cubic GaP, As interstitial, charge -1, no free-carrier scattering, 1e20 defects/cm³ by PBEsol (partly with r²SCAN force constants) + T-matrix and Boltzmann transport (remark: the same calculation in r2SCAN missed its lab check on dopants that give free carriers; the defect's scattering is probably a little low; from a small supercell, whose images affect the defect strongly) => mean phonon-defect scattering rate from the force-constant change alone (0.5 THz) 0.23 ns⁻¹, mean phonon-defect scattering rate from the force-constant change alone (1 THz) 7.5 ns⁻¹, mean phonon-defect scattering rate from the force-constant change alone (1.5 THz) 150 ns⁻¹, mean phonon-defect scattering rate from the force-constant change alone (2 THz) 120 ns⁻¹, mean phonon-defect scattering rate from the force-constant change alone (3 THz) 87 ns⁻¹
fluorinated r-GeO₂(110) with 5.6 terminal F and 5.6 μ-F per nm², etch step *GeF2 + *O + HF(g) + HF(g) → *GeF2-F + *O-H + HF(g) (HF splitting its H-F bond over GeF2 and O, with a second HF as the proton's relay), at a site with one Ge that starts bonded to O at 1.84, O at 1.84, O at 1.86, O at 1.86, F at 1.92 and F at 1.92 Å, 1.07 nm² cell by HSE06-D3(BJ)//r²SCAN+rVV10 (remark: not checked against measurements; other bonds change too; sensitive to the slab's thickness; the product isn't quite the equation's) => reverse barrier (from the adsorbed products) 0.21 eV
amorphous indium gallium oxide with an atomic In:Ga ratio of 1:5, Ga atom (bonded to 4 O; 2.83 Å from the defect) at interstitial H (charge -1; as a hydroxyl; nearest metals Ga at 2.6 Å, Ga at 2.7 Å, Ga at 2.8 Å, Ga at 2.9 Å and Ga at 3.0 Å) by r²SCAN (remark: such values missed their lab check; a learned potential made the glass; metals trap two of the electrons, and in HSE06 such forms are almost never as stable as charge +1; includes a lasting rearrangement of the glass) => quadrupole coupling C_Q of ⁷¹Ga 25.1 MHz, field-gradient asymmetry η 0.11
2-QL In₂S₃ film (α-In₂Se₃ prototype) with AcBbA–BcCaB stacking and a tetrahedral–tetrahedral interface, under a vertical pressure of 1 GPa, sites lettered from the bottom, anions in capitals by optB86b-vdW (remark: not checked against measurements; a layer's own planes slip at some shifts, so it may keep its form only by symmetry) => valence band maximum relative to the vacuum above -7.159 eV, conduction band minimum relative to the vacuum above -6.223 eV
polar orthorhombic (Pca21) ZrO2, (011) film at +3% biaxial strain, uniform polarization reversal through the tetragonal structure by PBEsol (remark: not checked against measurements; the tetragonal structure is distorted) => switching barrier 38.7 meV per formula unit, spontaneous polarization (half the charge switched along c) 44.7 μC/cm²
reaction of the F⁻ anion with MoO₂(OH)–OMoO₂OH (model compound for MoO₃) that cleaves the Mo–O linkage in water, 6 further explicit waters, etchant at 1 mol/L, a path on which the metal first binds the new group by PBE0-D3(BJ)/SMD//B3LYP-D4 (remark: this method missed its lab check; the change with temperature is unreliable; rough, as its top isn't a saddle; the metal has fewer neighbors than in many solids, so may react far more easily than its film; the metal may hold too few waters; ωB97M-V's barriers on metals are below measured ones; forms with a further bridge, which can be much lower, were left out) => log10 of the Eyring rate per bond in s⁻¹ (80 °C, 1 mol/L of etchant) 8.3
hydroxylated α-cristobalite SiO₂(101) (single silanols, 4.9 OH/nm²), I atom (in a molecule with no bond to the surface; bonded to 5 F) of intact adsorbed IF5, coverage 0.61 per nm² by HSE06 ΔSCF on r²SCAN+rVV10 geometries (remark: not checked against measurements) => core-level I 3d5/2 binding-energy shift (relative to I bonded to 5 F in gaseous IF5) -1.03 eV
gaseous VH(NHMe)3, name: hydridotris(methylamido)vanadium by binary-encounter-Bethe (BEB) theory on Hartree-Fock orbitals with an ωB97M-V threshold (remark: not checked against measurements; its ionization threshold is unsure) => peak total electron-impact ionization cross section 19.5 Å², electron energy at the peak of the ionization cross section 78 eV
fluorinated α-Al2O3(0001), with 15.3 bridging F per nm², band of the symmetric Al-F stretch of F bonded to two Al (mixed with the skeletal bend at Al bonded to three F and three O; one mode per cell), 1.4 nm² cell by PBEsol (remark: not checked against measurements; less sure, as it couples to atoms that were held; rough, from few k-points) => infrared intensity (per cell, summed over both in-plane directions) 0.0 km/mol
surface step HCOOH* + Cl* → HCOO* + HCl* on an Ir(111) slab carrying 7.8 preadsorbed Cl atoms per nm², 1.03 nm² cell by rev-vdW-DF2 (remark: the search may have missed a lower arrangement of the layer) => O-H distance in the transition state (breaking bond) 1.27 Å, H-Cl distance in the transition state (forming bond) 1.51 Å, magnitude of the transition state's imaginary frequency (rigid slab) 482 cm-1, net Bader charge on the adsorbate in the transition state -0.35 e, zero-point correction to the forward barrier -0.11 eV
gaseous TiH(iPr)3⁺, doublet, rearranged, cation of: hydridotriisopropyltitanium by ωB97X-D3(BJ) => Hirshfeld charge on the Ti atom 0.38 e, Hirshfeld spin population on the Ti atom 0.93
MoC (molybdenum carbide) (P6̄m2, #187), Cr interstitial by PBEsol on r²SCAN geometries (remark: not checked against measurements) => solution energy (against bulk Cr) 6.28 eV
Ni(111) + adatom, reaction Ni(PF3)3* → Ni(PF3)3(g) at the added Ni atom (originally bonded to 3 Ni), 1.30 nm² cell by rev-vdW-DF2//r²SCAN+rVV10 (remark: not checked against measurements; a state may be metastable) => desorption energy of the etch product 2.29 eV
amorphous indium gallium oxide with an atomic In:Ga ratio of 1:2, Ga atom (bonded to 4 O; 3.10 Å from the defect) at interstitial H (charge -1; as a hydroxyl; nearest metals Ga at 2.4 Å, Ga at 2.6 Å, In at 2.6 Å, Ga at 2.7 Å and In at 3.0 Å) by HSE06 on r²SCAN geometries (remark: such values missed their lab check; a learned potential made the glass; metals trap two of the electrons, and in HSE06 such forms are almost never as stable as charge +1) => quadrupole coupling C_Q of ⁷¹Ga 15.8 MHz
Sn-O bond breaking by OH⁻(aq) in SnO₂ modeled as a Sn(OH)₃-OSn(OH)₃ cluster, 3 further explicit waters, etchant at 1 mol/L, hydrolysis by ωB97M-V/C-PCM//B3LYP-D4 (remark: this method missed its lab check; the metal has fewer neighbors than in many solids, so may react far more easily than its film; the metal may hold too few waters; ωB97M-V's barriers on metals are below measured ones; forms with a further bridge, which can be much lower, were left out) => Gibbs energy barrier at 25 °C (largest rise from the reactants or any minimum reached first) 46.9 kJ/mol, log10 of the Eyring rate per bond in s⁻¹ (25 °C, 1 mol/L of etchant) 4.6
alpha-GaN, Ga-site Fe next to Ga-site Li, charge +1, spin 3, about Cs symmetry, nucleus: Ga with 4 N at 1.93 to 1.95 Å, 4.54 Å from the atom with the most spin, mean of 2 alike by PBEsol on HSE06 geometries (remark: may be spin-contaminated; not a gapped ground state in this method) => quadrupole coupling eQVzz/h of ⁶⁹Ga 9.58 MHz, net spin on the atom (in its Voronoi cell) 0.000 electrons
antipolar orthorhombic (Pbca) Hf₀.₅Zr₀.₅O₂ doped with 6.25 cat.% Er, charge-compensated by oxygen vacancies on 1.56% of the O sites, clamped to the polar phase's (111) plane at -2% biaxial strain, in its own lowest orientation, one quasi-random Hf15Zr15Er2O63 cell by HSE06 on r²SCAN+rVV10 geometries (remark: not checked against measurements; 4f levels left out) => computed band gap (counting any defect levels) 4.92 eV
interstitial O near the interface of SiO2 on Si0.75Ge0.25(001) strained to Si, 2.4 Å into the amorphous SiO2 from interface 1, bonded to 2 Si at charge 0, bonded to 2 Si at charge -2 by HSE06 (remark: one site in one model; its depth differs with its charge) => net spin moment (charge state -2) 0.00 μB, length of the O atom's shortest bond, to Si (charge state -2) 1.662 Å, intrinsic atomic orbital (IAO) charge of the O atom (charge state -2) -0.97 e
La-doped polar orthorhombic HfO₂ (Pca2₁) with La on 12.5% of cation sites, compensating vacancies on 3.12% of O sites, and the dopants filling adjacent cation planes normal to b in turn, stress-free, Hf28La4O62 cell, single domain, axis 1 the long one and 3 along the polarization as counted from fluorite by LDA (remark: not checked against measurements) => piezoelectric constant d33 -9.2 pm/V, piezoelectric constant d31 9.2 pm/V, piezoelectric constant d32 -5.9 pm/V, piezoelectric constant d15 6.1 pm/V, piezoelectric constant d24 9.8 pm/V, piezoelectric constant d33,f of a clamped film (along c) -7.05 pm/V
reaction AlH(Cp)* → AlH* + (Cp)* on Al-terminated Ni2Al3(10-11) by harmonic transition-state theory on optB88-vdW//rev-vdW-DF2 (remark: the same calculation in rev-vdW-DF2 missed its lab check on barriers) => log10 of the forward rate constant in s⁻¹ (200 °C) 9.4, log10 of the forward rate constant in s⁻¹ (300 °C) 10.0, log10 of the forward rate constant in s⁻¹ (400 °C) 10.4, log10 of the backward rate constant in s⁻¹ (300 °C, per site at unit coverages) 4.2
single bismuth adatom at an A-type step, with its square microfacet, on Hf(0001) by transition-state theory on r²SCAN+rVV10 with PBEsol's prefactor (remark: this method missed its lab check on barriers; the slab's magnetism may be an artefact) => rate per path of hopping on the terrace (25 °C) 3.1e+10 s⁻¹
bare (0001) face of beta-Si₃N₄, C atom (bonded to O and 2 Co, and to N of the surface) of intact adsorbed dicobalt hexacarbonyl tert-butylacetylene, coverage 0.67 per nm² by r²SCAN on r²SCAN+rVV10 geometries (remark: the surface is metastable, as it has a lower form; partly dissociated, with a bond stretched by over 18%; at best metastable, as a reacted form is lower; a bond of the surface opens; less sure, as electrons probably drifted into a level that the hole pulls down) => Bader charge of C (with the core hole, counting its charge) -0.01 e, adsorbate's gain of Bader electrons with the core hole (which overstates the charge transfer) 0.91
beta-Ga₂O₃ (C2/m, #12), O-site S next to an O vacancy defect, on the O site with 3 Ga neighbours at a mean 1.91 Å and the O site with 3 Ga neighbours at a mean 1.91 Å, net spin 0 μB at charge +2 and 1 μB at charge +1, in a metastable form at charge +2 by r²SCAN + one-dimensional multiphonon theory with HSE06 coupling (remark: one charge is never the lowest (negative U); one vibration describes it poorly; from an extrapolated curve; such values missed their lab check badly, and real capture can be far faster) => direct multiphonon capture cross-section at 300 K (electron capture at charge +2) 4.7e-14 cm²
OH adsorbed on Mo(110) precovered with 1.1 PhMe per nm², 1.75 nm² cell by optB88-vdW//rev-vdW-DF2 (remark: the same calculation in rev-vdW-DF2 missed its lab check on clean surfaces) => formation energy (against H2O(g) and H2(g)) -1.40 eV